Calculated properties

Task: estimate the result of a mean-field microkinetic model on RPBE//rev-vdW-DF2 (worse than guessing on published processes) for thermal ALD of Co on Co(0001) from CoH(PF3)4, then H2O (doses: 10 Pa for 2 s then 100 Pa for 10 s, with 5 s purges) (remark: this model missed its lab check; no growth of Co; that may be false, as this functional puts deposition too far uphill).
Answer: net Co deposition per ALD cycle at 100 °C 0.00 atoms/nm², net Co deposition per ALD cycle at 200 °C 0.00 atoms/nm² and net Co deposition per ALD cycle at 300 °C 0.00 atoms/nm²

Task: estimate the result of a mean-field microkinetic model on r²SCAN+rVV10//rev-vdW-DF2 (worse than guessing on published processes) for thermal-mode ALD of CoSi2, step 1 Co2(CO)8, step 2 SiCl4, step 3 H2, on the CoSi2(110) growth surface with both Co and Si in the terminating layer (doses: 10 Pa for 2 s then 100 Pa for 10 s then 100 Pa for 10 s, with 5 s purges) (remark: this model missed its lab check; growth from the precursor alone may be false; the model has no sink for the precursor's carbon, so any that stays limits growth; no growth of CoSi2; that may be false, as this functional puts deposition too far uphill).
Answer: net Co deposition per ALD cycle at 100 °C 0.0071 atoms/nm² and net Si deposition per ALD cycle at 100 °C 0.00 atoms/nm²